First-principles data

Task: estimate the r2SCAN result for ordered Ni4Zn2.5Hg0.5Ge (Cmmm) (+2.4% biaxial strain in the (001) plane).
Answer: DOS within ~0.4 eV of E_F 0.466 states/eV per atom, energy difference ΔE with respect to the unstrained lattice 4.254 meV/atom and average in-plane stress (tensile positive) 3.258 GPa

Q: What does HSE06 give for In2 La4 O1 (I4/mmm)?
A: The computed bandgap is 0.0 eV.

Q: What does PBEsol give for YTiPt6 (P4/mmm) (+3.38% shear strain between [110] and [001])?
A: The DOS within ~0.2 eV of E_F is 0.476 states/eV per atom, the energy difference ΔE with respect to the unstrained lattice is 6.693 meV/atom and the shear stress σ_s is 4.037 GPa.

Task: estimate the PBEsol result for Co1 Fe4 V4 (I4/mmm) (remark: doubtful: it relaxed to a cell whose proportions differ from the given one's by over 8%).
Answer: total magnetic moment per atom 0.2 μB per atom

Task: estimate the LAK result for Pb6 S2 Se1 Te3 (C2/m).
Answer: formation energy per atom -0.6 eV atom⁻¹

Task: estimate the PBEsol result for Ge4 Ir8 Li3 Zn1 (I4/mmm).
Answer: minimum optical phonon frequency ω_min at the Γ point (imaginary modes negative) 76.81 1/cm

Q: What does SevenNet-l3i5 (machine-learned potential) give for Fe1 Nb5 (C2/m)?
A: The mean atomic volume is 17 Å³ per atom.

Task: estimate the r²SCAN-L result for Cu3 W1 (Fm-3m) (-2.4% biaxial strain in the (001) plane).
Answer: computed bandgap 0.0 eV